Computed values

Q: What does PBEsol on r2SCAN geometries give for interstitial Zn in HfN (hafnium mononitride) in Fm-3m, #225 (remark: not checked against measurements; it pushes an atom of N off its site)?
A: The solution energy of Zn relative to bulk Zn is 8.44 eV.